When HfW₂N [P4/nmm] is calculated with optB88-vdW (remark: doubtful: it includes the strain energy of another functional's geometry), the formation energy is -0.93 eV/atom.